Simulation summary

Task: estimate the r2SCAN with a full core hole result for an O atom (neighbours In at 2.13 Å (which has 5 O), In at 2.14 Å (5 O), In at 2.29 Å (5 O), In at 2.29 Å (5 O); 2.79 Å from the defect) at an O vacancy (charge +2; the missing O was bonded to 3 In and 1 Zn; nearest metals In at 2.0 Å, Zn at 2.2 Å, In at 2.2 Å, In at 2.9 Å and Zn at 3.1 Å) in amorphous mixed oxide of indium, gallium and zinc in the atomic proportions 10:1:1 (remark: such values missed their lab check; a learned potential made the glass; includes a lasting rearrangement of the glass).
Answer: O K-edge absorption onset shift relative to the same atom without the defect 0.36 eV and O K-edge absorption centroid shift relative to the same atom without the defect -0.09 eV

Q: What does r2SCAN with half a core hole give for an O atom (neighbours Ga at 1.82 Å (which has 4 O), Ga at 1.97 Å (4 O), In at 2.10 Å (5 O); 2.28 Å from the defect) at an O vacancy (charge +2; the missing O was bonded to 1 In and 2 Ga; nearest metals Ga at 2.2 Å, In at 2.3 Å, Ga at 2.7 Å, Ga at 2.9 Å and Ga at 3.3 Å) in amorphous indium gallium oxide with an atomic In:Ga ratio of 1:5 (remark: such values missed their lab check; a learned potential made the glass)?
A: The O K-edge absorption onset shift relative to the same atom without the defect is -0.80 eV and the O K-edge absorption centroid shift relative to the same atom without the defect is -0.25 eV.

Q: What does LAK with a full core hole on r2SCAN geometries give for an O atom (of a hydroxyl; neighbours Ga at 1.86 Å (which has 4 O), Zn at 2.00 Å (4 O); H at 0.975 Å; 0.97 Å from the defect) at interstitial H (charge +1; as a hydroxyl; nearest metals Ga at 2.4 Å, Zn at 2.4 Å, Ga at 2.9 Å, Zn at 3.0 Å and In at 3.3 Å) in amorphous mixed oxide of indium, gallium and zinc in the atomic proportions 2:1:2 (remark: such values missed their lab check; a learned potential made the glass)?
A: The O K-edge absorption onset shift relative to the same atom without the defect is 2.34 eV and the O K-edge absorption centroid shift relative to the same atom without the defect is 1.51 eV.

Q: What does r2SCAN with a full core hole give for an O atom (neighbours Ga at 1.81 Å (which has 4 O), Ga at 1.83 Å (4 O), Zn at 2.04 Å (4 O); 2.28 Å from the defect) at an O vacancy (charge +2; the missing O was bonded to 1 Ga and 3 Zn; nearest metals Zn at 2.0 Å, Zn at 2.3 Å, Zn at 2.5 Å, Ga at 3.2 Å and Ga at 3.2 Å) in amorphous gallium zinc oxide with an atomic Ga:Zn ratio of 1:1 (remark: such values missed their lab check; a learned potential made the glass; includes a lasting rearrangement of the glass)?
A: The O K-edge absorption onset shift relative to the same atom without the defect is 0.59 eV and the O K-edge absorption centroid shift relative to the same atom without the defect is 0.59 eV.

Task: estimate the r2SCAN with a full core hole result for an O atom (neighbours Ga at 1.94 Å (which has 5 O), Zn at 2.04 Å (4 O), Zn at 2.13 Å (4 O), In at 2.16 Å (4 O); 2.65 Å from the defect) at an O vacancy (charge 0; the missing O was bonded to 3 In and 1 Zn; nearest metals In at 1.8 Å, In at 2.0 Å, Zn at 2.1 Å, In at 2.6 Å and Ga at 3.3 Å) in amorphous mixed oxide of indium, gallium and zinc in the atomic proportions 2:1:1 (remark: such values missed their lab check; a learned potential made the glass).
Answer: O K-edge absorption onset shift relative to the same atom without the defect -0.46 eV and O K-edge absorption centroid shift relative to the same atom without the defect -0.14 eV

Q: What does r2SCAN with a full core hole give for an O atom (of a hydroxyl; neighbours Zn at 2.01 Å (which has 4 O), In at 2.21 Å (6 O), In at 2.22 Å (6 O); H at 0.984 Å; 0.98 Å from the defect) at interstitial H (charge +1; as a hydroxyl; nearest metals Zn at 2.4 Å, Ga at 2.5 Å, In at 2.7 Å, In at 2.7 Å and In at 3.0 Å) in amorphous mixed oxide of indium, gallium and zinc in the atomic proportions 5:1:6 (remark: such values missed their lab check; a learned potential made the glass; includes a lasting rearrangement of the glass)?
A: The O K-edge absorption onset shift relative to the same atom without the defect is 1.59 eV and the O K-edge absorption centroid shift relative to the same atom without the defect is 1.01 eV.

Q: What does r2SCAN with half a core hole give for an O atom (neighbours Ga at 1.94 Å (which has 4 O), Zn at 2.00 Å (4 O), In at 2.17 Å (5 O), In at 2.25 Å (5 O); 1.8 Å from the defect) at an O vacancy (charge +2; the missing O was bonded to 2 In and 1 Ga; nearest metals Ga at 1.7 Å, In at 2.5 Å, In at 2.7 Å, Zn at 3.1 Å and In at 3.4 Å) in a-InGaZnO4 at a low density of 4.75 g/cm³ (remark: such values missed their lab check; a learned potential made the glass)?
A: The O K-edge absorption onset shift relative to the same atom without the defect is 0.51 eV and the O K-edge absorption centroid shift relative to the same atom without the defect is 0.32 eV.

Q: What does r2SCAN with half a core hole give for an O atom (neighbours Ga at 1.90 Å (which has 4 O), Ga at 1.90 Å (5 O), Ga at 2.12 Å (5 O), Zn at 2.14 Å (4 O); 3.09 Å from the defect) at an O vacancy (charge +2; the missing O was bonded to 3 Ga and 1 Zn; nearest metals Ga at 2.1 Å, Ga at 2.3 Å, Ga at 2.8 Å, Zn at 2.9 Å and Ga at 3.1 Å) in amorphous gallium zinc oxide with an atomic Ga:Zn ratio of 5:1 (remark: such values missed their lab check; a learned potential made the glass; includes a lasting rearrangement of the glass)?
A: The O K-edge absorption onset shift relative to the same atom without the defect is 0.19 eV and the O K-edge absorption centroid shift relative to the same atom without the defect is 0.03 eV.